Calculated properties

cubic Na3SbSe4 in I-43m, -1.2% biaxial strain in the (001) plane
functional: GGA-PBE
calculated min. direct gap: 0.907 eV